r2SCAN+rVV10 gives GdBi16CrGe14Te48 (space group P31m) (remark: the magnetic order is undecided) a largest site-resolved magnetic moment of 7.04 μB, a saturation magnetization of 0.04 T and an E(lowest non-FM order) − E(FM) of -1 meV per magnetic atom.